DFT results

| compound | system | method | remark | result |
|---|---|---|---|---|
| isolated In atom on suspended single-layer h-BN containing a hexavacancy whose 6 edge atoms are each passivated by one H | where it lands, in a periodic sheet of 72 atoms | HSE06+rVV10 on r²SCAN+rVV10 geometries | - | highest occupied level relative to vacuum on the atom side -3.47 eV; energy of the lowest unoccupied state referenced to the atom-side vacuum level -2.03 eV |
| Pb (single atom) / free-standing 1L h-BN with tetravacancy (1 B + 3 adjacent atoms missing) | where it lands, in a periodic sheet of 68 atoms | r²SCAN+rVV10 | - | highest occupied level relative to vacuum on the atom side -3.74 eV; energy of the lowest unoccupied state referenced to the atom-side vacuum level -2.71 eV |
| K single atom + 21.8° 5/7 tilt GB (N-N bonds) in free-standing h-BN monolayer | where it lands from above, in a periodic sheet of 96 atoms | r²SCAN+rVV10 | the cell has a second, opposite boundary | highest occupied level relative to vacuum on the atom side -2.54 eV; energy of the lowest unoccupied state referenced to the atom-side vacuum level -2.27 eV |
| single Mo adatom on a free-standing pristine 1H-MoSe2 monolayer | where it lands, in a periodic sheet of 81 atoms | r²SCAN+rVV10 | - | highest occupied level relative to vacuum on the atom side -4.35 eV; energy of the lowest unoccupied state referenced to the atom-side vacuum level -3.96 eV |
| one Au atom on unsupported monolayer 1H-MoS2 with a 21.8° tilt boundary of pentagon-heptagon pairs, S-S bonded | where it lands, in a periodic sheet of 120 atoms | r²SCAN+rVV10 | the cell has a second, opposite boundary; the spin state depends on the k-mesh | highest occupied level relative to vacuum on the atom side -5.26 eV; energy of the lowest unoccupied state referenced to the atom-side vacuum level -5.20 eV |
| free-standing monolayer h-BN with a four-atom hole (one N and its three neighbours) whose 6 rim atoms are replaced by O | in a periodic sheet of 68 atoms | r²SCAN+rVV10 | - | highest occupied molecular orbital (HOMO) energy with respect to vacuum -6.24 eV; LUMO level (vacuum level = 0) -0.85 eV |
| free-standing monolayer 1H-WS2 with two S vacancies, one in each face and as close as they can be | in a periodic sheet of 79 atoms | HSE06+rVV10 on r²SCAN+rVV10 geometries | - | highest occupied molecular orbital (HOMO) energy with respect to vacuum -6.19 eV; LUMO level (vacuum level = 0) -4.34 eV |
| one Co atom on free-standing monolayer 1T-PtSe2 with one Se vacancy in the upper face | where it lands from above, in a periodic sheet of 47 atoms | HSE06+rVV10 on r²SCAN+rVV10 geometries | - | highest occupied level relative to vacuum on the atom side -5.89 eV; energy of the lowest unoccupied state referenced to the atom-side vacuum level -4.40 eV |